First-principles data

We ran r²SCAN+D3(BJ) on TaSn3S4Se4 (Pm, #6) and found that its length of lattice vector a is 6.058 Å, its lattice constant b is 7.511 Å and its lattice parameter c is 6.470 Å.